Simulation summary

Crystal  Space group  Functional  Remark  ΔHf [eV per atom]
lithium lutetium yttrium selenide (Li2LuYSe4)  P2/m  DFT (r2SCAN)  -  -1.94
BiSb3Te4Br4  Cm  r2SCAN+D3(BJ)  -  -0.50
Ir2Ag5  C2/m  PET-OMAD-S (machine-learned potential)  -  0.36
rubidium sodium magnesium antimonide (RbNaMg2Sb2)  P4mm  PBEsol+D3(BJ)  -  -0.56
intermetallic LaAgSn  F-43m  RPA@r2SCAN  -  -0.61
MgHg5Se4Te2  P3m1  PBEsol+D3  -  -0.26
Ga6PN3Sb2  Cm  DFT (r2SCAN)  -  -0.06
ZrSnS2Se2  P-3m1  PET-OMat-S (machine-learned potential)  doubtful: it includes the strain energy of another functional's geometry  -0.86
intermetallic AuNi  Pm-3m  OFR2  -  0.12
CsSiSe3  P-1  PET-OMat-S+D3(BJ) (machine-learned potential)  -  -0.74
cesium potassium palladium iodide (CsKPdI4)  Pmmm  DFT (r2SCAN)  -  -1.25
Ba4SeS3I4  C2  PET-OMat-S (machine-learned potential)  -  -1.65
copper indium aluminum selenide (CuIn4AlSe8)  P-42m  DFT (LDA)  -  -0.54
Zr4CN3  Pmmm  TM  -  -1.69
chromium carbide (Cr4C5)  I4/m  SCAN  doubtful: it includes the strain energy of another functional's geometry  0.50
wurtzite-kesterite Ag2ZnSnS4  -  DFT (LDA)  doubtful: it includes the strain energy of another functional's geometry  -0.44